Calculated properties

Calculations on Ba2Y2CuPtO8 (Pnma) with DFT (r2SCAN) yield an electron density of states mass of 13 m_e, an effective density of conduction states at 300 K of 1.1e+21 per cm³, a distance to the next conduction band of its spin of 0.00 eV, a hole mass of 8.6 m_e, a hole density of states mass of 10 m_e and an effective density of valence states at 300 K of 8.4e+20 per cm³.
With r2SCAN+rVV10 shifted to the HSE06 gap, we obtain for cesium hexachlorobismuthate(III) (C2/c) an onset of direct absorption at 1 per μm of 4.87 eV, a calculated onset above band gap of 0.20 eV, an onset of direct absorption at 10 per μm of 5.02 eV, a direct absorption at 589 nm of 0.00 per μm and an efficiency of an ideal solar cell 0.5 μm thick by direct absorption of 0.0 %.
Calculations on Ca3Mg2Rh (C2/c) with DFT (r2SCAN) yield a formation energy of -0.18 eV per atom.
Calculations on CaAgAu2Zn4 (R-3m) with DFT (r2SCAN) yield a states at Fermi level with spin-orbit coupling of 0.31 per eV per atom.
With r2SCAN+rVV10 shifted to the HSE06 gap, we obtain for C3H9ClOPdS (P2_1/c) a refractive index at 589 nm (at 15° from c) of 1.78, a refractive index at 589 nm (along b) of 1.87 and a refractive index at 589 nm (at 12° from a) of 1.96.
Calculations on Fe2PaVO8 (I-4m2) with r2SCAN+U yield a calculated band gap of 0.97 eV.
Calculations on CdGaIO6 (P-31c) with r2SCAN shifted to the HSE06 gap yield a refractive index at long wavelengths of 1.91, an electronic permittivity of 3.66, a refractive index at 589 nm of 1.95, a birefringence at long wavelengths of 0.043, a birefringence at 589 nm of 0.042 and a Abbe number of 34.
With r2SCAN+rVV10, we obtain for Hg3Cd3P2Cl6 (P-3m1) an electrons per atom (filled shells, Cl 3p) of 5.7 and a band centre from the valence band top (filled shells, Cl 3p) of -2.02 eV.
Calculations on Y2Pt4Ga3Sn (P-4m2) with DFT (r2SCAN) yield a nearest neighbours (Pt–Ga) of 2.43 Å, a nearest neighbours (Pt–Sn) of 2.66 Å and a nearest neighbours (Y–Pt) of 3.14 Å.
Calculations on ZrMnGa (Imma) with DFT (r2SCAN) yield an absorption of a small sphere in water (400 to 700 nm) of 16 μm²/μm³ and an absorption of a small sphere in water (700 to 1350 nm) of 6.0 μm²/μm³.
With DFT (r2SCAN), we obtain for lanthanum metaphosphate (C222_1) a mean Bader basin volume (La) of 18.2 Å³, a mean Bader basin volume (P) of 2.9 Å³ and a mean Bader basin volume (O) of 16.7 Å³.
With r2SCAN+rVV10 shifted to the HSE06 gap, we obtain for C16H10Fe4O12S4 (P-1) a refractive index at 589 nm (at 13° from a) of 1.97, a refractive index at 589 nm (at 30° from c) of 2.03 and a refractive index at 589 nm (at 19° from b) of 2.13.
With DFT (r2SCAN), we obtain for Pd4Pt4Te (I4/mmm) a formation energy of -0.09 eV per atom.
Calculations on ZnVF6 (P-1) with r2SCAN+U shifted to the HSE06 gap yield a refractive index at 589 nm (at 56° from b) of 1.62, a refractive index at 589 nm (at 20° from a) of 1.65 and a refractive index at 589 nm (at 58° from c) of 1.65.
With DFT (r2SCAN), we obtain for Ba2PdGa3Sn4 (P-4m2) a field gradient Vzz (Ba) of -3.23 ×10²¹ V/m², a field gradient's asymmetry (Ba) of 0.48, a quadrupole coupling size (Ba) of 18.4 MHz, a highest NQR line (Ba) of 9.57 MHz, a field gradient Vzz (Pd) of -3.09 ×10²¹ V/m² and a field gradient's asymmetry (Pd) of 0.00.
With r2SCAN + spin-orbit coupling, we obtain for C16H11OCl (P1) a valence spin splitting of 0.00 meV and a conduction spin splitting of 0.00 meV.
Calculations on Ag2GeO4 (Fddd) with DFT (r2SCAN) yield a volume of 13.0 Å³ per atom.
With r2SCAN+rVV10 shifted to the HSE06 gap, we obtain for C16H14F2N2O2 (P-1) a refractive index at long wavelengths of 1.75, an electronic permittivity of 3.05, a refractive index at 589 nm of 1.79, a birefringence at long wavelengths of 0.217, a birefringence at 589 nm of 0.246 and a Abbe number of 23.
With DFT (r2SCAN), we obtain for Ba5Ga3Al2Sn (P-6m2) a permittivity at 633 nm (ε1) of 2.7 and a permittivity at 633 nm (ε2) of 20.
With DFT (r2SCAN), we obtain for SrPt2Al2 (P4/nmm) an electrons per atom (filled shells, Pt 5d) of 9.2, a band centre from the Fermi level (filled shells, Pt 5d) of -3.77 eV, an electrons per atom (filled shells, Al 3p) of 2.2 and a band centre from the Fermi level (filled shells, Al 3p) of -3.39 eV.
Calculations on Tl3Ca2TaS6 (C2/m) with r2SCAN + spin-orbit coupling yield a valence spin splitting of 0.00 meV, a valence spin splitting coefficient α of 0.00 eV Å, a conduction spin splitting of 0.00 meV and a conduction spin splitting coefficient α of 0.00 eV Å.
With hybrid DFT (HSE06), we obtain for CaV2O4 (P1) a calculated band gap of 2.11 eV. Experimentally, CaV2O4 (calcium ferrite type, Pnma) has an optical gap of 0.07 eV (polycrystal, onset of interband conductivity, optical conductivity).
With DFT (r2SCAN), we obtain for Co2CrIn (Fm-3m) a unscreened plasma energy of free electrons of 2.82 eV, a lowest plasmon of 14.05 eV, a sunlight absorbed by an opaque piece of 47 %, a daylight through a 10 nm film of 23 % and a mean interband ε2 from 800 to 2500 nm of 30.
With DFT (r2SCAN), we obtain for YbFe2 (P6_3/mmc) an electrons per atom (filled shells, Yb 5d) of 2.2, a band centre from the Fermi level (filled shells, Yb 5d) of -2.35 eV, an electrons per atom (filled shells, Yb 4f) of 13.6, a band centre from the Fermi level (filled shells, Yb 4f) of -0.46 eV, an electrons per atom (filled shells, Fe 3d) of 6.7 and a band centre from the Fermi level (filled shells, Fe 3d) of -2.56 eV.
With r2SCAN shifted to the HSE06 gap, we obtain for La11Mn3C18 (R-3) a calculated onset above band gap of 0.13 eV, an onset of direct absorption at 10 per μm of 1.28 eV, a direct absorption at 589 nm of 52 per μm and an efficiency of an ideal solar cell 0.5 μm thick by direct absorption of 23.0 %.
Calculations on C6H12N2O7P2 (P-1) with r2SCAN+rVV10 yield a distance to the next valence band of 0.08 eV.
With r2SCAN+rVV10, we obtain for Cs2N2Te (R-3m) a hole mass (in the ab plane) of 1.9 m_e and a hole mass (along c) of 2.1 m_e.
With r2SCAN+U, we obtain for Ca2NiAsO6 (P2_1/m) a calculated least direct gap of 0.32 eV.
With DFT (r2SCAN), we obtain for Ba3SrNb2O9 (P6_3/m) an electron density of states mass of 2.8 m_e, an effective density of conduction states at 300 K of 1.2e+20 per cm³, a distance to the next conduction band of 0.00 eV, a hole mass of 11 m_e, a hole density of states mass of 18 m_e and an effective density of valence states at 300 K of 1.9e+21 per cm³.
Calculations on LiTiCoGe (F-43m) with DFT (r2SCAN) yield an electron density of states mass of 12 m_e, an effective density of conduction states at 300 K of 1.1e+21 per cm³, a distance to the next conduction band of 0.18 eV, a hole mass of 1.4 m_e, a hole density of states mass of 5.8 m_e and an effective density of valence states at 300 K of 3.5e+20 per cm³.
With DFT (r2SCAN), we obtain for LaNb2Co9 (R-3m) a magnetisation of 1.00 T and a spin polarisation at Fermi level of -48 %.
With DFT (r2SCAN), we obtain for Ge(SeO3)2 (P21/c) a mean Bader charge (Ge) of 2.59 e, a mean Bader charge (Se) of 2.14 e and a mean Bader charge (O) of -1.15 e.